DFT results

| Formula | Space group | Case | Method | Density of electronic states g(E) within roughly 0.2 eV on either side of the Fermi level [states/eV per atom] | Average electron speed at the Fermi level [10⁵ m/s] |
|---|---|---|---|---|---|
| CaLaS2 | R-3m | on the lattice of CaYS2 | OFR2 | 0.346 | 6.156 |